Calculated properties

formula & symmetry & case & functional & remark & surface energy [J/m²] \\
\hline
HfN & P6$_3$/mmc, #194 & (10$\bar{1}$0) slab, film thickness 5.5 Å & AM05 & doubtful: it includes the strain energy of another functional's geometry & 2.34 \\